Computed values

## perovskite-type TaRbO3, constrained to the KTaO3 lattice
r²SCAN0 results
theoretical band gap: 4.54 eV